Simulation summary

r2SCAN+rVV10 predicts that the band of the Si-O stretch of O bonded to Hf and Si (one mode per cell) at the reacting site after the step O-H* + Hf(NMe2)4 → O-Hf(NMe2)3* + HNMe2 on β-Si$_3$N$_4$(0001) surface terminated with 6.0 OH and 6.0 NH per nm² (supercell cross-section 1.5 nm²) (remark: such values missed their lab check in r2SCAN+rVV10; the product may have lower forms) has a harmonic vibrational frequency of 1008 cm^-1 and a ν̃_harm with H replaced by ²H of 999 cm^-1. r2SCAN+rVV10 predicts that the band of the rock of CH3 bonded to N (mixed with the antisymmetric N-C stretch of CH3 bonded to N; torsion of OH bonded to Si; the 2nd highest in wavenumber of 3 such; 8 modes per cell) at the reacting site after the step Zr-O-H* + Hf(NMe2)4 → Zr-O-Hf(NMe2)3* + HNMe2 (earlier: ZrCl4 binds at O-H and loses Cl as HCl, then H2O replaces the grafted group's Cl with OH, releasing HCl (three times)) on low-cristobalite SiO$_2$(101) (single-silanol coverage: 4.9 nm⁻²) (supercell cross-section 1.6 nm²) (remark: such values missed their lab check in r2SCAN+rVV10; the product may have lower forms) has a mean harmonic wavenumber weighted by IR intensity of 1130 cm^-1 and a ν̃_harm with H replaced by ²H of 864 cm^-1.